Computed values

Ta$_2$Te (space group P4/nmm)
functional: r²SCAN+D3(BJ)
lowest optical phonon frequency at Γ (imaginary shown as negative): 25.26 cm^-1